Relaxed structures from a DFT study of randomly placed Mg atoms on Rh sites in Rh (Fm-3m); 12.0 per 100 lattice sites

They can include metastable forms, forms that only their symmetry keeps from distorting, and reference structures, such as a clean host or a free molecule. Many lattices were held, and may come from another functional. Learned potentials proposed many of the starting structures, and made any amorphous part.

A periodic cell (25 Mg and 183 Rh atoms), relaxed in PBEsol with the lattice free:
208
Lattice="3.8035 -9.5026 9.4964 3.799 -7.6048 -11.3967 13.3067 5.7031 0.0037" pbc="T T T"
Rh 5.663 -7.574 -9.512
Mg 7.636 -5.731 -9.493
Rh 11.387 -5.731 -9.486
Rh 9.448 -3.789 -9.493
Rh 13.342 -3.802 -9.467
Rh 17.074 -3.802 -9.517
Rh 15.168 -1.91 -9.47
Mg 5.68 -9.521 -7.682
Rh 9.486 -9.503 -7.59
Rh 3.746 -7.59 -7.626
Rh 7.646 -7.624 -7.584
Rh 11.405 -7.59 -7.603
Rh 5.695 -5.737 -7.568
Rh 9.536 -5.713 -7.574
Rh 13.327 -5.727 -7.583
Rh 17.062 -5.736 -7.612
Mg 11.423 -3.838 -7.58
Rh 15.206 -3.813 -7.585
Rh 13.341 -1.89 -7.578
Rh 15.186 0.007 -7.627
Rh 7.631 -3.792 -7.539
Mg 5.694 -11.436 -5.669
Rh 9.492 -11.414 -5.69
Rh 7.658 -9.54 -5.695
Rh 11.414 -9.491 -5.729
Mg 5.673 -7.631 -5.715
Rh 9.495 -7.629 -5.694
Rh 13.298 -7.599 -5.693
Rh 17.087 -7.615 -5.683
Rh 3.77 -5.697 -5.702
Rh 7.635 -5.707 -5.743
Rh 11.412 -5.747 -5.665
Rh 15.215 -5.728 -5.685
Mg 1.905 -3.805 -5.702
Rh 5.672 -3.796 -5.738
Rh 9.524 -3.783 -5.676
Rh 13.345 -3.821 -5.688
Rh 17.025 -3.807 -5.707
Rh 7.573 -1.899 -5.655
Rh 11.436 -1.903 -5.695
Rh 15.228 -1.865 -5.688
Rh 13.296 -0.023 -5.706
Rh 5.669 -1.886 -3.862
Rh 9.521 -13.298 -3.765
Rh 7.628 -11.409 -3.794
Rh 11.404 -11.387 -3.824
Rh 15.19 -11.345 -3.761
Rh 5.691 -9.501 -3.778
Rh 9.526 -9.506 -3.816
Rh 13.292 -9.504 -3.808
Rh 17.094 -9.479 -3.81
Rh 3.76 -7.631 -3.772
Rh 7.646 -7.615 -3.821
Rh 11.409 -7.613 -3.783
Rh 15.191 -7.612 -3.83
Rh 19.009 -7.607 -3.795
Mg 5.697 -5.698 -3.814
Rh 9.485 -5.728 -3.822
Rh 13.293 -5.707 -3.812
Rh 17.098 -5.702 -3.806
Rh 3.774 -3.789 -3.79
Rh 7.605 -3.804 -3.846
Rh 11.429 -3.805 -3.839
Rh 15.197 -3.8 -3.784
Rh 9.509 -1.919 -3.807
Rh 13.306 -1.906 -3.818
Rh 7.579 0.038 -3.834
Rh 11.475 0 -3.801
Rh 15.218 -0.01 -3.782
Rh 13.332 1.926 -3.781
Mg 9.573 0.05 -1.952
Rh 9.471 -15.193 -1.919
Rh 7.603 -13.26 -1.909
Rh 11.421 -13.306 -1.93
Mg 15.228 -13.323 -1.924
Rh 5.667 -11.427 -1.917
Rh 9.54 -11.385 -1.916
Rh 13.25 -11.371 -1.914
Rh 17.104 -11.363 -1.937
Mg 7.611 -9.504 -1.889
Rh 11.362 -9.494 -1.904
Rh 15.22 -9.452 -1.927
Mg 19.012 -9.487 -1.887
Rh 5.697 -7.596 -1.898
Rh 9.526 -7.575 -1.89
Rh 13.306 -7.64 -1.9
Rh 17.103 -7.604 -1.896
Rh 7.616 -5.757 -1.885
Rh 3.752 -5.708 -1.898
Rh 11.456 -5.729 -1.9
Mg 15.212 -5.72 -1.893
Mg 9.553 -3.872 -1.934
Rh 1.928 -3.825 -1.91
Mg 5.651 -3.809 -1.857
Rh 13.278 -3.81 -1.894
Rh 17.126 -3.787 -1.912
Rh 3.789 -1.885 -1.889
Mg 7.532 -1.87 -1.938
Rh 11.466 -1.897 -1.901
Rh 15.168 -1.938 -1.884
Rh 5.654 -0.016 -1.887
Rh 13.315 0.002 -1.889
Rh 11.437 1.909 -1.914
Rh 13.319 3.8 -1.89
Rh 7.617 -15.228 0.016
Mg 9.483 -13.273 0.031
Rh 7.586 -11.402 0.007
Rh 11.446 -11.383 0.001
Mg 15.198 -11.327 -0.002
Rh 5.675 -9.513 0.024
Rh 9.504 -9.525 0.024
Rh 13.277 -9.476 0.026
Rh 17.127 -9.461 0.029
Mg 3.788 -7.606 0.012
Rh 7.591 -7.594 0.025
Rh 11.395 -7.595 0.006
Rh 15.185 -7.649 0.022
Rh 19.031 -7.557 0.024
Rh 5.722 -5.734 0.007
Rh 9.517 -5.715 0.038
Rh 13.296 -5.727 0.011
Rh 17.114 -5.692 0.019
Rh 3.759 -3.828 0.035
Rh 7.598 -3.829 0.049
Rh 11.463 -3.827 0.033
Rh 15.183 -3.803 0.032
Rh 1.898 -1.907 0.019
Rh 5.702 -1.897 0.042
Rh 13.299 -1.909 0.003
Rh 0.034 0.001 -0.018
Rh 3.802 -0.032 -0.005
Rh 7.572 0.032 0.023
Rh 11.461 0.018 0.031
Rh 15.183 -0.007 -0.001
Rh 9.526 1.842 0.018
Rh 5.706 1.898 -0.022
Rh 13.326 1.897 0.009
Mg 11.388 3.807 0.013
Mg 9.559 -1.895 0.102
Rh 7.589 -13.313 1.908
Rh 5.718 -11.368 1.9
Rh 9.501 -11.383 1.902
Rh 13.259 -11.401 1.921
Rh 7.621 -9.505 1.887
Rh 11.398 -9.495 1.891
Rh 15.219 -9.496 1.936
Rh 5.708 -7.614 1.908
Rh 9.502 -7.614 1.922
Rh 13.315 -7.604 1.893
Rh 17.101 -7.594 1.872
Rh 3.803 -5.684 1.902
Rh 7.595 -5.708 1.905
Rh 11.383 -5.712 1.923
Rh 15.218 -5.706 1.872
Rh 1.89 -3.826 1.901
Rh 5.712 -3.798 1.871
Rh 9.506 -3.805 1.905
Rh 13.298 -3.813 1.924
Rh 17.099 -3.813 1.921
Rh 3.812 -1.89 1.886
Rh 7.587 -1.904 1.907
Rh 11.449 -1.897 1.933
Rh 15.191 -1.893 1.923
Rh 5.71 -0.011 1.907
Rh 9.511 0.031 1.918
Rh 13.322 0.012 1.904
Rh 11.405 1.881 1.908
Rh 15.214 -3.792 3.732
Rh 7.592 -11.387 3.786
Rh 5.712 -9.518 3.769
Rh 9.509 -9.488 3.78
Mg 13.323 -9.504 3.827
Rh 3.81 -7.568 3.772
Rh 7.576 -7.592 3.783
Rh 11.396 -7.598 3.766
Rh 15.248 -7.567 3.81
Rh 5.725 -5.712 3.796
Rh 9.497 -5.7 3.778
Rh 13.327 -5.708 3.757
Rh 17.097 -5.698 3.796
Rh 3.857 -3.822 3.776
Rh 7.609 -3.817 3.778
Rh 11.392 -3.788 3.765
Rh 9.499 -1.901 3.784
Rh 13.321 -1.88 3.813
Rh 11.401 -0.036 3.811
Rh 15.211 0 3.778
Rh 5.705 -11.389 5.723
Rh 7.556 -9.525 5.702
Rh 5.744 -7.593 5.691
Mg 9.427 -7.625 5.698
Rh 13.309 -7.559 5.689
Rh 3.847 -5.724 5.689
Rh 7.598 -5.659 5.7
Mg 11.405 -5.683 5.721
Rh 15.215 -5.748 5.704
Rh 9.495 -3.794 5.688
Mg 13.368 -3.759 5.688
Mg 17.097 -3.778 5.68
Rh 11.377 -1.913 5.676
Rh 15.225 -1.808 5.707
Rh 5.696 -9.494 7.611
Rh 11.392 -7.653 7.596
Rh 3.822 -7.581 7.586
Rh 7.574 -7.6 7.638
Rh 9.468 -5.681 7.615
Rh 13.348 -5.718 7.597
Rh 15.222 -3.784 7.603

A periodic cell (25 Mg and 183 Rh atoms), relaxed in PBEsol with the lattice free:
208
Lattice="3.8002 -7.6007 -11.395 -11.405 3.7996 -7.5974 7.6002 11.3967 -3.7953" pbc="T T T"
Rh -1.913 3.813 -20.901
Rh 0.016 5.66 -20.892
Rh -5.695 -1.853 -19.008
Rh -3.801 -0.008 -18.985
Rh -1.952 1.886 -19.036
Rh -3.801 3.804 -19.015
Rh -0.024 3.828 -18.996
Rh -1.899 5.671 -18.973
Rh 1.883 5.703 -19.019
Rh 0.012 7.602 -18.986
Mg -0.09 1.897 -17.162
Rh -7.592 -1.874 -17.075
Rh -3.837 -1.881 -17.108
Rh -5.697 0.009 -17.086
Rh -1.928 -0.021 -17.098
Rh -3.772 1.89 -17.067
Rh 3.829 1.935 -17.102
Rh -1.952 3.818 -17.102
Rh 1.898 3.78 -17.1
Rh 5.705 3.832 -17.085
Rh -3.827 5.718 -17.087
Rh 0.019 5.688 -17.101
Mg 3.798 5.701 -17.11
Rh -1.896 7.598 -17.127
Rh 1.895 7.599 -17.072
Rh -0.004 9.505 -17.084
Rh -5.715 -3.792 -17.036
Rh -3.795 -3.777 -15.218
Rh -0.015 -3.789 -15.181
Rh -5.705 -1.891 -15.193
Rh -1.931 -1.887 -15.225
Rh 1.9 -1.896 -15.205
Rh -7.603 0.014 -15.204
Rh -3.809 -0.021 -15.185
Rh -0.002 -0.007 -15.173
Rh 3.862 -0.004 -15.183
Rh -5.682 1.882 -15.186
Rh -1.96 1.886 -15.19
Rh 5.703 1.894 -15.211
Rh -3.807 3.803 -15.194
Rh 3.813 3.806 -15.174
Rh 7.597 3.789 -15.213
Rh -5.674 5.707 -15.173
Rh -1.943 5.743 -15.199
Rh 1.901 5.689 -15.207
Rh 5.709 5.707 -15.158
Rh -3.796 7.635 -15.18
Rh -0.001 7.559 -15.21
Rh 3.802 7.626 -15.185
Rh -1.876 9.463 -15.199
Rh 1.892 9.502 -15.217
Mg 1.971 1.904 -15.103
Mg -0.074 3.872 -15.141
Rh -0.032 -5.688 -13.299
Rh -1.911 -3.795 -13.312
Rh 1.878 -3.845 -13.308
Rh -3.794 -1.923 -13.306
Mg -0.015 -1.914 -13.293
Mg 3.812 -1.927 -13.286
Rh -9.44 0.002 -13.301
Rh -5.708 -0.005 -13.307
Rh -1.939 0.005 -13.289
Rh 1.92 -0.03 -13.304
Rh 5.716 -0.004 -13.26
Rh -7.596 1.885 -13.291
Rh -3.83 1.903 -13.288
Rh -0.052 1.872 -13.28
Rh 3.896 1.875 -13.293
Rh 7.576 1.899 -13.286
Rh -5.689 3.8 -13.278
Rh -1.959 3.794 -13.268
Rh 5.731 3.766 -13.314
Mg 9.483 3.788 -13.275
Rh 1.919 3.865 -13.285
Rh -3.818 5.724 -13.327
Rh 3.797 5.687 -13.326
Rh 7.6 5.706 -13.31
Rh -5.699 7.629 -13.287
Rh -1.889 7.61 -13.293
Mg 1.891 7.603 -13.272
Rh 5.673 7.625 -13.321
Rh -3.789 9.462 -13.273
Rh -0.027 9.511 -13.306
Rh 3.785 9.506 -13.282
Rh -1.896 11.401 -13.272
Rh -0.042 5.724 -13.238
Mg 1.944 1.907 -11.454
Rh -0.026 3.796 -11.455
Rh 1.886 -5.653 -11.402
Rh -0.022 -3.804 -11.356
Rh 3.802 -3.826 -11.402
Rh -1.938 -1.903 -11.394
Rh 1.918 -1.9 -11.351
Rh 5.741 -1.91 -11.363
Rh -7.616 -0.022 -11.383
Rh -3.811 -0.019 -11.426
Rh -0.009 -0.017 -11.419
Rh 3.834 -0.005 -11.37
Rh -9.473 1.928 -11.403
Rh -5.708 1.873 -11.412
Rh -1.916 1.9 -11.442
Rh 5.711 1.914 -11.365
Rh -7.568 3.793 -11.411
Rh -3.819 3.812 -11.402
Rh 3.812 3.8 -11.411
Rh 7.611 3.795 -11.379
Rh -5.721 5.695 -11.413
Rh -1.936 5.703 -11.429
Rh 1.921 5.655 -11.406
Mg 5.666 5.665 -11.387
Rh 9.495 5.705 -11.372
Rh -3.804 7.585 -11.377
Rh -0.056 7.634 -11.399
Rh 3.845 7.629 -11.378
Mg 7.638 7.645 -11.391
Rh -5.695 9.495 -11.361
Rh -1.921 9.505 -11.391
Rh 1.879 9.552 -11.403
Rh -3.807 11.4 -11.389
Rh 0.013 11.389 -11.386
Rh -1.893 13.234 -11.379
Rh 1.923 -3.8 -9.52
Rh -0.002 -1.855 -9.539
Rh 3.823 -1.916 -9.517
Rh -1.923 -0.059 -9.506
Rh -5.723 -0.026 -9.514
Rh 1.908 -0.032 -9.518
Rh 5.742 -0.003 -9.508
Rh -7.588 1.886 -9.517
Mg -3.801 1.884 -9.496
Mg -0.055 1.865 -9.506
Rh 3.808 1.893 -9.485
Rh -9.482 3.782 -9.529
Rh -5.704 3.81 -9.512
Rh -1.976 3.805 -9.499
Rh 1.95 3.811 -9.492
Rh 5.691 3.772 -9.467
Rh -7.588 5.699 -9.491
Rh -3.805 5.691 -9.517
Mg -0.053 5.674 -9.539
Rh 3.782 5.681 -9.473
Rh 7.618 5.654 -9.489
Rh -5.705 7.582 -9.501
Rh -1.92 7.631 -9.467
Mg 1.928 7.63 -9.492
Rh 5.654 7.588 -9.467
Rh -3.81 9.518 -9.468
Rh -0.024 9.486 -9.506
Rh 3.79 9.542 -9.494
Rh -1.893 11.396 -9.494
Rh 1.875 11.379 -9.48
Rh 0.001 13.296 -9.466
Rh -1.914 -1.89 -7.565
Rh 1.933 -1.897 -7.6
Rh -3.803 -0.043 -7.606
Rh 0.019 -0.003 -7.577
Mg 3.819 -0.007 -7.593
Rh -5.738 1.865 -7.602
Rh -1.911 1.903 -7.575
Rh 1.939 1.889 -7.578
Mg -11.343 3.799 -7.624
Mg -7.628 3.794 -7.589
Rh -3.821 3.839 -7.604
Rh 3.781 3.759 -7.599
Rh -5.687 5.718 -7.593
Rh -1.948 5.676 -7.605
Rh 5.694 5.672 -7.618
Rh -3.816 7.595 -7.644
Rh 0.024 7.585 -7.588
Rh 3.803 7.605 -7.581
Mg 7.681 7.564 -7.631
Rh -1.899 9.506 -7.612
Rh 1.92 9.53 -7.577
Mg 5.669 9.569 -7.624
Rh -0.011 11.359 -7.599
Rh 3.771 11.423 -7.579
Mg 0.019 3.787 -7.528
Rh 1.933 5.685 -7.55
Rh 0.028 -1.869 -5.717
Rh -1.883 0.011 -5.72
Rh 1.894 -0.021 -5.695
Mg -3.808 1.914 -5.698
Rh -0.03 1.863 -5.703
Rh 3.83 1.922 -5.68
Rh -5.725 3.812 -5.697
Rh -1.904 3.846 -5.673
Rh 1.933 3.776 -5.661
Rh -3.849 5.69 -5.686
Rh 0.041 5.689 -5.677
Rh 3.806 5.656 -5.679
Mg -1.856 7.54 -5.749
Rh 1.919 7.585 -5.729
Rh 3.755 9.516 -5.666
Rh 7.626 9.5 -5.677
Rh 5.684 11.4 -5.665
Mg 5.651 7.564 -5.631
Rh -0.006 -0.019 -3.766
Rh -5.719 1.905 -3.815
Rh -1.878 1.882 -3.781
Mg 1.897 1.886 -3.796
Rh -0.016 3.793 -3.83
Rh 3.829 3.818 -3.774
Rh 1.939 5.675 -3.804
Rh 3.761 7.594 -3.773
Rh 5.699 9.488 -3.797
Rh 0 1.921 -1.891
Rh 1.927 3.787 -1.883
Rh 3.784 5.689 -1.913

A periodic cell (25 Mg and 183 Rh atoms), relaxed in PBEsol with the lattice free:
208
Lattice="0.0119 7.5978 11.3962 -0.0072 -11.4022 7.6009 15.1981 0.014 0.0064" pbc="T T T"
Rh 3.836 -0.006 0.034
Rh 3.836 -1.897 1.886
Mg 7.586 -1.858 1.91
Mg 11.414 -1.843 1.902
Rh 15.174 -1.839 1.89
Rh 1.876 0.007 1.882
Rh 5.736 0.05 1.906
Rh 9.505 0.048 1.9
Rh 13.294 0.047 1.912
Mg 0.043 -3.757 3.709
Rh 5.73 -5.678 3.799
Rh 9.508 -5.722 3.832
Rh 3.778 -3.821 3.78
Rh 11.409 -3.791 3.819
Rh 1.966 -1.883 3.766
Rh 5.678 -1.895 3.821
Rh 13.278 -1.885 3.806
Rh 0.004 -0.01 3.786
Rh 3.827 -0.002 3.786
Rh 7.604 0.032 3.798
Rh 11.396 0.037 3.835
Rh 1.917 1.903 3.842
Rh 5.711 1.878 3.811
Rh 9.511 1.906 3.813
Rh 13.288 1.903 3.803
Rh 7.591 -3.806 3.865
Rh 9.498 -1.885 3.866
Rh 3.836 1.9 5.645
Rh 1.906 -7.649 5.714
Rh 5.716 -7.586 5.736
Rh 9.504 -7.595 5.716
Rh 13.249 -7.632 5.708
Rh 3.774 -5.69 5.709
Rh 7.581 -5.725 5.71
Rh 11.405 -5.71 5.747
Rh 1.964 -3.781 5.699
Rh 5.657 -3.789 5.67
Rh 9.52 -3.798 5.653
Rh 13.263 -3.769 5.71
Mg 0.003 -1.878 5.729
Rh 3.791 -1.87 5.732
Rh 7.613 -1.869 5.663
Rh 11.419 -1.889 5.67
Rh 1.923 -0.003 5.679
Rh 5.708 0.001 5.707
Rh 9.488 0.019 5.69
Rh 13.302 0.041 5.69
Rh 7.61 1.897 5.717
Rh 11.389 1.932 5.707
Rh 15.164 1.886 5.682
Rh 9.52 3.801 5.714
Rh 13.31 3.808 5.717
Mg 0.037 -5.683 5.751
Rh 3.769 -7.611 7.52
Mg 7.604 -3.756 7.541
Rh 15.181 -11.358 7.615
Rh 1.92 -9.535 7.605
Rh 5.695 -9.517 7.581
Rh 9.493 -9.488 7.596
Rh 13.262 -9.513 7.619
Rh 7.62 -7.589 7.577
Rh 11.416 -7.605 7.592
Mg 15.174 -7.642 7.615
Rh 5.667 -5.695 7.573
Rh 9.518 -5.705 7.571
Rh 13.276 -5.681 7.579
Rh 1.961 -5.635 7.633
Rh 0.005 -3.817 7.634
Rh 3.857 -3.787 7.594
Rh 11.357 -3.747 7.599
Rh 1.917 -1.869 7.569
Rh 5.708 -1.86 7.557
Rh 9.49 -1.874 7.621
Rh 13.281 -1.91 7.627
Rh 3.822 0.038 7.583
Rh 7.612 -0.006 7.611
Mg 11.384 0.011 7.593
Rh 15.166 -0.003 7.619
Mg 1.897 1.879 7.559
Rh 5.715 1.886 7.602
Rh 9.487 1.932 7.602
Rh 13.316 1.928 7.583
Rh 0.017 3.827 7.588
Mg 3.858 3.834 7.602
Rh 7.562 3.794 7.589
Rh 11.404 3.803 7.593
Rh 3.791 -9.569 9.502
Rh 0.005 -9.535 9.512
Rh 7.604 -9.511 9.511
Rh 11.405 -9.48 9.517
Rh 9.469 -7.654 9.511
Mg 1.968 -7.631 9.513
Mg 5.636 -7.641 9.494
Rh 13.308 -7.623 9.54
Mg 7.624 -5.699 9.536
Mg 11.397 -5.704 9.499
Rh 15.155 -5.676 9.482
Rh 3.847 -5.614 9.517
Rh 1.886 -3.82 9.489
Rh 5.706 -3.799 9.513
Rh 9.516 -3.768 9.507
Rh 13.303 -3.781 9.49
Rh 0.044 -1.878 9.47
Mg 3.808 -1.897 9.495
Rh 7.565 -1.898 9.503
Rh 11.389 -1.928 9.493
Rh 1.907 -0.032 9.526
Rh 5.726 0.019 9.497
Rh 9.474 0.015 9.504
Rh 13.265 -0.011 9.491
Rh 3.804 1.871 9.532
Rh 7.606 1.917 9.498
Rh 11.414 1.912 9.505
Mg 15.173 1.918 9.543
Rh 5.721 3.796 9.519
Rh 9.499 3.806 9.513
Rh 13.277 3.821 9.502
Rh 1.918 3.857 9.523
Rh 3.843 5.714 9.514
Rh 7.6 5.699 9.513
Rh 11.4 5.697 9.514
Rh 15.196 5.674 9.5
Rh 9.511 5.714 11.343
Rh 7.625 -7.607 11.45
Rh 11.38 -7.6 11.409
Rh 15.133 -7.601 11.402
Rh 5.665 -5.709 11.442
Rh 13.329 -5.69 11.418
Rh 3.831 -3.787 11.435
Rh 7.591 -3.792 11.415
Rh 11.393 -3.823 11.446
Rh 15.19 -3.784 11.418
Rh 1.873 -1.934 11.405
Rh 5.739 -1.889 11.414
Mg 9.496 -1.876 11.423
Mg 13.293 -1.902 11.398
Rh 3.826 0.016 11.414
Rh 7.574 0.023 11.41
Rh 15.196 -0.009 11.394
Rh 11.396 0.056 11.373
Rh 1.939 1.921 11.372
Rh 5.695 1.92 11.418
Rh 9.485 1.875 11.364
Rh 13.286 1.891 11.437
Rh 3.831 3.811 11.352
Rh 7.611 3.789 11.37
Rh 11.4 3.799 11.375
Rh 15.186 3.84 11.448
Rh 1.917 5.694 11.425
Rh 5.703 5.715 11.396
Rh 13.32 5.726 11.381
Rh 3.831 -7.603 11.474
Mg 1.886 -5.657 11.454
Rh 9.494 -5.686 11.456
Rh 0.017 1.899 13.233
Rh 1.888 -7.609 13.267
Rh 5.72 -7.6 13.28
Rh 3.823 -5.676 13.331
Rh 7.589 -5.692 13.298
Rh 11.402 -5.706 13.282
Rh 15.181 -5.686 13.332
Rh 1.91 -3.755 13.341
Rh 5.722 -3.793 13.31
Rh 9.489 -3.815 13.309
Rh 13.276 -3.813 13.291
Rh 3.832 -1.925 13.274
Rh 7.599 -1.882 13.327
Rh 11.383 -1.876 13.332
Rh 15.167 -1.918 13.326
Mg 1.879 -0.021 13.267
Rh 5.699 -0.002 13.291
Rh 9.5 0.048 13.329
Rh 13.31 -0.023 13.272
Rh 3.826 1.94 13.287
Rh 7.563 1.895 13.293
Rh 11.378 1.906 13.273
Mg 9.491 3.743 13.305
Rh 1.951 3.792 13.269
Rh 5.733 3.806 13.301
Rh 13.275 3.804 13.253
Mg 13.232 1.838 15.149
Rh 1.875 -5.732 15.167
Rh 5.756 -5.668 15.216
Rh 9.468 -5.724 15.206
Rh 13.283 -5.713 15.22
Rh 3.816 -3.796 15.185
Rh 7.641 -3.786 15.214
Mg 11.399 -3.8 15.211
Rh 15.144 -3.804 15.176
Rh 1.905 -1.924 15.214
Rh 5.719 -1.927 15.202
Rh 9.458 -1.898 15.19
Rh 13.327 -1.859 15.187
Rh 11.345 -0.055 15.2
Rh 0.032 -0.009 15.236
Mg 3.835 0.004 15.238
Rh 7.569 -0.002 15.207
Rh 1.908 1.913 15.175
Mg 1.894 -3.815 17.089
Rh 5.688 -3.811 17.089
Rh 9.496 -3.796 17.112
Rh 13.332 -3.792 17.13
Rh 3.842 -1.926 17.118
Rh 7.608 -1.896 17.091
Rh 11.392 -1.899 17.104
Rh 15.168 -1.898 17.074
Rh 7.608 -3.772 18.979
Rh 11.389 -3.782 18.965
